| formula | system | functional | remark | ΔG(separated reactants → adduct IM3) at 25 °C [kJ/mol] | ΔG(isolated reactants → Ge–O cleavage TS4) at 25 °C [kJ/mol] | ΔG_PC relative to isolated reactants (T = 25 °C) [kJ/mol] |
|---|---|---|---|---|---|---|
| F⁻ attack on a GeCl(OH)2-OGeH3 cluster representing GeO2 with Ge–O bond rupture in aqueous medium | 3 further explicit waters, etchant at 1 mol/L, associative path | ωB97M-V/SMD//B3LYP-D4 | this method missed its lab check | 15.5 | 27.0 | -7.3 |